At the r²SCAN level, MnMg$_2$ in P4/nmm shows an average volume per atom of 20 Å³/atom. At the r²SCAN level, HoTi3Sn in Pmma shows an average volume per atom of 21 Å³/atom. According to r2SCAN+rVV10, Co$_2$NbAs$_3$ in Pmn2$_1$ has an average volume per atom of 15 Å³/atom. At the r2SCAN+rVV10 level, AuNbS2 in P63/mmc (no spin) shows a theoretical E$_{gap}$ of 0.0 eV. At the r²SCAN level, CeMgCu4 in F-43m shows a density of 7.33 g/cc, an energy above the convex hull of competing phases of 0 meV atom⁻¹, an E$_{coh}$ of 3.69 eV atom⁻¹ and a Fermi-level density of states of 0.66 per eV per atom. At the r²SCAN level, Ru$_3$Fe$_6$HfY$_2$B$_6$ in R-3m shows a density of 8.41 g/cc, an E$_{coh}$ of 5.83 eV atom⁻¹ and a Fermi-level density of states of 0.382 per eV per atom. According to r2SCAN+rVV10, AlY$_3$Sb$_4$ in Cmmm has a density of 5.72 g/cc, an energy above the convex hull of competing phases of 192 meV atom⁻¹, an E$_{coh}$ of 4.42 eV atom⁻¹ and a Fermi-level density of states of 0.15 per eV per atom. According to r²SCAN, Ga$_8$RhCo$_4$ in P4/mmm has a K$_0$ of 130 GPa. According to r2SCAN+U, the (100) surface plane of Ni$_2$GeO$_4$ in Fd-3m has a specific surface energy of 1.7 J m-2. At the r2SCAN+rVV10 level, Th$_5$CdSe$_4$ in C2/m shows an average volume per atom of 27 Å³/atom. According to r²SCAN, YRhB$_2$O$_6$ in R-3 has a heat of formation of -2.5 eV atom⁻¹. At the HSE06 level, Fe$_3$MnCs$_4$O$_8$ in P1 shows a theoretical smallest valence-to-conduction band separation at the same k-point of 2.95 eV, a density of 4.58 g/cc and an energy above the convex hull of competing phases of 37 meV atom⁻¹. According to r²SCAN, In$_2$LiSi$_2$N$_5$ in P2$_1$ has a theoretical smallest valence-to-conduction band separation at the same k-point of 2.80 eV. When SiO2 (amorphous, fused silica) is measured, the shear modulus is 32 GPa. When SiO2 (amorphous, silica glass) is measured, the Young's modulus is 69 GPa (fibre). At the r²SCAN level, SiO$_2$ in I4/mcm shows a modulus of rigidity of 29 GPa and an elastic modulus (E) of 73 GPa. According to r2SCAN+rVV10, MnCu4C2S2 in P-42m has a maximum local magnetic moment of 3.94 μ_B, a spontaneous magnetization of 0.00 T, an abs((N_↑ − N_↓)/(N_↑ + N_↓)) at E$_F$ of 0.00 % and a min(E$_{non}$-FM) − E$_{FM}$ of -20 meV per magnetic atom. According to HSE06, SiB$_5$C in Cm has a theoretical E$_{gap}$ of 3.1 eV.